DFT results

Formula; Space group; Functional; Remark; Mixing enthalpy with respect to C2/m K3ScF6 and C2/m K3ScH6 [meV atom⁻¹]
FH5K3Sc; P1, No. 1; DFT-HSE06; doubtful: the cell and its end members may not have kept one structure; -1.842